| Compound | Symmetry | System | Functional | Remark | Defect formation enthalpy ΔHf [eV] |
|---|---|---|---|---|---|
| Au3Ag7Al | P3, trigonal | neutral silver monovacancy (next to 9 Ag and 3 Au), 33-atom cell, μi = μi(pure element) | SevenNet-0 (machine-learned potential) | - | 0.7 |
| CaYAuAg | F-43m, cubic | neutral calcium monovacancy, 32-atom cell, μi = μi(pure element) | BLYP | doubtful: it includes the strain energy of another functional's geometry | 1.6 |
| RuZnSn4 | I4/mcm, tetragonal | neutral zinc on the tin site, 24-atom cell, μi = μi(pure element) | DFT-HSE06 | doubtful: it includes the strain energy of another functional's geometry | -0.1 |
| Ba2Ru3O10 | P-1, triclinic | neutral hydrogen interstitial defect, 30-atom cell, μi = μi(pure element) | r2SCAN-L | doubtful: it includes the strain energy of another functional's geometry | -1.9 |
| Ti2VO6 | P42/mnm, tetragonal | neutral titanium on the vanadium site, 36-atom cell, μi = μi(pure element) | DFT-r2SCAN | doubtful: it includes the strain energy of another functional's geometry | -2.4 |
| CaCuBi | P31m | neutral Ca vacancy, 27-atom cell, from the pure elements | DFT-PBEsol | - | 2.2 |
| Zn6S5Se | C2 | neutral S vacancy (site 3 of 3), 36-atom cell, from the pure elements | DFT-PBEsol | - | 3.7 |
| MgHgZnSe3 | P3m1, trigonal | neutral fluorine interstitial defect, 24-atom cell, μi = μi(pure element) | r2SCAN+SOC | - | -2.8 |
| CrAu12Ag3 | P4/mmm, tetragonal | neutral silver monovacancy (site 1 of 2), 32-atom cell, μi = μi(pure element) | DFT-r2SCAN | - | 0.7 |
| ordered Sr0.5Ca0.5Pt4B | P-31m, trigonal | neutral platinum monovacancy (13-fold site), 36-atom cell, μi = μi(pure element) | DFT-r2SCAN | - | 1.8 |
| ordered Sr0.75Ca0.25Al2 | Cm, monoclinic | neutral strontium monovacancy (next to 12 Al, 3 Ca and 1 Sr), 36-atom cell, μi = μi(pure element) | r2SCAN-L | doubtful: it includes the strain energy of another functional's geometry | 1.8 |
| Zr6AuGa | Pm-3 | neutral He interstitial, 32-atom cell, from the pure elements | DFT-PBEsol | - | 2.4 |